Simulation summary

cubic RhMnTe (110) in F-43m, no. 216, d_slab = 8.6 Å; HSEsol; density of states within about 0.2 eV of the Fermi level: 0.349 states/eV per atom; spin polarisation near the Fermi level: 46.05 %; largest spin moment on one atom: 4.364 μB